AlBN2 in P3m1, sheared by +2.25% between the [11-20] and [1-100] axes
functional: CHGNet 0.3.0 (machine-learned potential)
elastic strain energy: -6.437 meV atom⁻¹
τ: -8.064 GPa

ZrS2 in R-3m, biaxially strained by +0.5% in the (0001) plane
functional: PET-OMAD-S+D3(BJ) (machine-learned potential)
elastic strain energy: 0.484 meV atom⁻¹
average in-plane stress (σxx + σyy)/2 (tensile > 0): 0.754 GPa

La3LuO6 in P3m1, +3.6% [0001] uniaxial strain
functional: PET-OMat-S (machine-learned potential)
elastic strain energy: 5.569 meV atom⁻¹
uniaxial tensile stress (negative in compression): 3.266 GPa

RbKAu2SeS in Amm2, (001) plane strained biaxially by +1%, remaining dimensions unchanged
functional: PET-MAD-S 1.6 (machine-learned potential)
elastic strain energy: 0.685 meV atom⁻¹
average in-plane stress (σxx + σyy)/2 (tensile > 0): 0.347 GPa

V2Al in Cmcm, +3% biaxial strain in the (010) plane, other dimensions held
functional: PET-MAD-S 1.6 (machine-learned potential)
elastic strain energy: 21.54 meV atom⁻¹
average in-plane stress (σxx + σyy)/2 (tensile > 0): 7.931 GPa

HfSnO4 in Cmmm, biaxially strained by -2.25% in the (100) plane
functional: PET-MAD-S 1.6 (machine-learned potential)
elastic strain energy: 22.57 meV atom⁻¹
average in-plane stress (σxx + σyy)/2 (tensile > 0): -13.63 GPa

ZnSiN2 in I-42d, biaxially strained by -1% in the (110) plane
functional: PET-OMat-S (machine-learned potential)
elastic strain energy: 2.714 meV atom⁻¹
average in-plane stress (σxx + σyy)/2 (tensile > 0): -4.131 GPa

SrCu2Te2 in I4/mmm, -2.4% uniaxial strain along [100]
functional: rev-vdW-DF2
elastic strain energy: 4.119 meV atom⁻¹
uniaxial tensile stress (negative in compression): -2.213 GPa

Ga3PAs2 in P3m1, +1.5% uniaxial strain along [0001]
functional: MS2
elastic strain energy: 2.255 meV atom⁻¹
uniaxial tensile stress (negative in compression): 2.150 GPa

hexagonal diamond Si, (0001) plane strained biaxially by +1.5%, remaining dimensions unchanged
functional: GGA-PBEsol
elastic strain energy: 6.394 meV atom⁻¹
average in-plane stress (σxx + σyy)/2 (tensile > 0): 3.373 GPa

BaPbI in R-3m, +2% [11-20] uniaxial strain
functional: r2SCAN+D3(BJ)
elastic strain energy: 1.265 meV atom⁻¹
uniaxial tensile stress (negative in compression): 0.461 GPa

Cd2Be2S3Se in R3m, -0.5% [1-100] uniaxial strain
functional: MACE-MPA-0 (machine-learned potential)
elastic strain energy: 0.103 meV atom⁻¹
uniaxial tensile stress (negative in compression): -0.314 GPa